With HSE06, we obtain for an O vacancy occupied by two H in amorphous In-Ga-Zn oxide with In:Ga:Zn = 2:3:1 (remark: a learned potential made the glass; not checked against measurements; in r2SCAN it would probably ionise first at some sites) a standard deviation of the easiest single hop's barrier height over sites, for H hopping from metal to metal in charge state 0 of 0.51 eV.
With ωB97M-V//r2SCAN+rVV10, we obtain for an inhibitor layer of aniline (bound by aniline → aniline*) on F-terminated amorphous Al2O3 (7.2 F nm⁻²) (lateral cell area: 1.11 nm²) (remark: r2SCAN+rVV10 missed its lab check on layers' densities and losses; one more molecule would fit; one patch of a glass that a learned potential made; the slab has a lower form) a full-layer coverage, until sites run out or further molecules gain over 0.5 eV less than the first of 0.9 molecules per nm².
Calculations on the gas-phase dissociative ionization e⁻ + SiH2(iBu) → SiH(iBu)⁺ + H + 2 e⁻ with PBE0-D3(BJ)//ωB97X-D3(BJ) (remark: not checked against measurements) yield an E_th (thermochemical, 0 K) of 10.50 eV.
With r2SCAN molecular dynamics, we obtain for one impact of a neutral 25 eV Cl atom on clean m-HfO2(-111) (perpendicular impact on a slab at 0 K, lateral offsets of 0.80 Å from O lying 1.2 Å below the uppermost host atom and 1.59 Å from Hf lying 1.2 Å below it, depth negative above that atom) (remark: one trajectory, not a mean) a depth coordinate of the projectile at time 31.2 fs of 0.39 angstrom, a depth coordinate of the projectile at time 40.4 fs of 0.76 angstrom, a depth coordinate of the projectile at time 90.2 fs of 0.63 angstrom, a depth coordinate of the projectile at time 116.6 fs of 0.08 angstrom, a depth coordinate of the projectile at time 140.2 fs of -0.49 angstrom and a depth coordinate of the projectile at time 203.8 fs of -1.06 angstrom.
Calculations on Ru on Ga's site in zinc-blende GaP [F-43m] (net spin 0 μB at charge +1 and 1 μB at charge 0) with DD-r2SCAN (remark: such values missed their lab check) yield an E_em for electron capture at q = +1 (vertical, if radiative) of 1.29 eV, a vertical electron photoionization energy of the defect in charge state 0 of 1.68 eV, an E_em for hole capture at q = 0 (vertical, if radiative) of 0.67 eV and a vertical optical ionization energy, hole to the valence band, initial charge state +1 of 1.07 eV.
With rev-vdW-DF2, we obtain for CH3CHOH* → CH2CHOH* + H* on Rh(111) (remark: not checked against measurements) an energy of reaction with all species adsorbed separately of -0.20 eV.
With r2SCAN+rVV10, we obtain for the etch step (*Ge)2(*SiH)GeH + Br(g) → (*Ge)2(*SiH)Ge• + HBr(g) (Br• taking H) on (2×1) Si0.5Ge0.5(100) with one hydrogen atom chemisorbed on each atom of the surface dimers (periodic slab with a lateral area of 1.22 nm²) (remark: its k-points omit Γ, so the gap may be too wide; one random arrangement of the alloy) a computed initial thin-slab band gap including surface states of 1.68 eV and a computed post-step slab gap (thin slab, incl. surface states, free of gaseous products) of 0.89 eV.
With HSE06 on r2SCAN+rVV10 geometries, we obtain for polar orthorhombic HfO2 (space group 29) with cation-site Ba at 3.12% and compensating O vacancies on 1.56% of the O sublattice ((001) film with ε_xx = ε_yy = -1% in the film plane, one Hf31BaO63 SQS supercell, homogeneous reversal via space group Pbcm, O atoms traversing the cation planes) a computed bandgap energy (at the transition state) of 5.2 eV.
Calculations on polar orthorhombic HfO2 (space group 29) with cation-site Er at 6.25% and compensating O vacancies on 1.56% of the O sublattice (fully relaxed Hf30Er2O63 supercell, one special quasi-random structure) with r2SCAN+rVV10 yield a Q_Bader(Er), mean of 2.20 e, a Q_Bader(Hf), mean of 2.73 e and a Q_Bader(O), mean of -1.37 e.
With r2SCAN+rVV10 on r2SCAN geometries, we obtain for an extra Zn atom in amorphous Al2SiO5 (charge +2, mean over cells) (remark: not checked against measurements; a learned potential made the glass) an energy barrier to migrate 10 Å from the most stable site of 2.21 eV.
With rev-vdW-DF2//r2SCAN+rVV10, we obtain for the reaction O-H* + HfCl4 → O-HfCl3* + HCl at a full inhibitor layer of butanoic acid (bound by nPrCOOH + OH* → C4H7O2* + H2O; 3.4 per nm²), less one molecule per cell, on amorphous SiO2 with 4.1 OH/nm² (lateral cell area: 1.45 nm²) (remark: not checked against measurements; an unconfirmed saddle; one patch of a glass that a learned potential made; the slab has a lower form) a transition-state energy relative to the separated reactants of -0.94 eV, an activation barrier from the adsorbed state of 0.59 eV and a TS energy on the inhibited surface relative to that on the uninhibited surface, each at its best site of -0.47 eV.
With optB88-vdW//r2SCAN+rVV10, we obtain for the reaction MoCp2H2 → MoH(C5H5)2* + H* (MoCp2H2 = bis(cyclopentadienyl)dihydridomolybdenum) on clean platinum (111) surface (lateral cell area: 1.07 nm²) (remark: r2SCAN+rVV10 missed its lab check on barriers; its electronic state is in doubt; the adsorbed molecule has a nearly broken bond) an activation barrier from the adsorbed state of 0.82 eV.
Calculations on an O atom (bonded to 3 In and 1 Zn at 1.97 to 2.31 Å) in a-InGaZnO (In:Ga:Zn = 3:1:2) (pristine structure from quench run 1) with r2SCAN (remark: such values missed their lab check; a learned potential made the glass) yield a ¹⁷O quadrupolar coupling constant C_Q of 3.22 MHz and an electric field gradient asymmetry parameter of 0.55.
With transition-state theory on r2SCAN-D4//PBE0-D3(BJ), we obtain for the gas-phase reaction SiH2(NHtBu)2 → Si(NHtBu)2 + H2 (remark: not checked against measurements) a log10 of the high-pressure-limit rate constant in s⁻¹ at 200 °C of -17.4, a log10 of the high-pressure-limit rate constant in s⁻¹ at 300 °C of -12.0 and a log10 of the high-pressure-limit rate constant in s⁻¹ at 400 °C of -8.2.
Calculations on the molybdenum impurity atom on the (111) facet of Cu (copper) [Fm-3m] (surface: unreconstructed (557), step type: A, terrace width: 12.4 Å, step length per Mo: 7.6 Å, substitution site: step-edge Cu) with r2SCAN+rVV10 on rescaled PBEsol geometries (remark: relaxed with another moment than this method's; a lower electronic state may be missing) yield a local magnetic moment on Mo of 2.8 Bohr magnetons.
Calculations on the reaction Hf(OiPr)4 → Hf(OiPr)3* + OiPr* (Hf(OiPr)4 = tetraisopropoxohafnium) on amorphous Ta2O5 with 4.7 OH/nm² (lateral cell area: 1.27 nm²) with rev-vdW-DF2//r2SCAN+rVV10 (remark: not checked against measurements; one patch of a glass that a learned potential made; the slab has a lower form) yield a ΔE_r for forming the adsorbed products from the non-interacting reactants of -2.64 eV.